{"compound": "CoCu8", "space_group": "I4/mmm", "method": "r2SCAN", "energy of formation [eV per atom]": 0.05}
{"compound": "Sr6Te4SSe", "space_group": "C2/m", "method": "r²SCAN+D3(BJ)-ATM", "energy of formation [eV per atom]": -2.17}